Task: estimate the r2SCAN+rVV10 result for a freestanding Hf₀.₅Zr₀.₅O₂ membrane with (100) faces and 6 cation layers, derived from the antipolar orthorhombic Pbca polymorph (hkl for a 10.0 × 5.2 × 5.1 Å cell, Hf/Zr planes alternating, +1 O (peroxide) per face per 27 Å²) (remark: the same calculation in HSE06 missed its lab check; the k-mesh can miss a band edge).
Answer: bulk-referenced ionization potential (average of the two surfaces) 7.83 eV